crystal & space group & functional & electron density-of-states effective mass [m0] & effective DOS Nc (T = 300 K) [cm⁻³] & spacing of the two lowest CBs [eV] & hole effective mass mp* [m0] & hole DOS effective mass [m0] & NV (300 K) [cm⁻³] \\
\hline
LiCaVO4 & Cmcm & r2SCAN & 3.5 & 1.6e+20 & 0.00 & 3.2 & 7.3 & 5e+20 \\